Calculated properties

When V2FeCo (space group Fm-3m) is calculated with r2SCAN+rVV10, the magnetization M is 0.70 μ_B/atom.
When the Be5 Ca1 P4 (11$\bar{2}$0) surface (space group No. 160) is calculated with DFT-r2SCAN, the γ$_{surf}$ is 0.58 J/m^2.
When Cr1 Mo1 P2 (space group No. 187) is calculated with DFT-r2SCAN, the bulk modulus B is 94 GPa.
When B1 Fe2 Li1 O5 (space group No. 55) is calculated with r2SCAN+U, the magnetization M is 0.00 μ_B/atom.
We ran r2SCAN+rVV10 on F7 Na2 Os1 (space group No. 2) (remark: the magnetic order is undecided) and found that its magnetization M is 0.10 μ_B/atom.
We ran DFT-r2SCAN on Ga1 Mo3 N5 (space group No. 1) and found that its site magnetic moment (max.) is 0.26 μB, its spontaneous magnetization is 0.00 T and its abs(P(E$_{F}$)) is 12 %.
We ran r2SCAN+rVV10 on In1 Sb1 Si1 Sn1 (space group No. 7) and found that its mean atomic volume is 31.1 Å^3/atom.
When the As3 Sc4 (111) surface (space group No. 129) is calculated with r2SCAN+rVV10, the work function is 3.73 eV.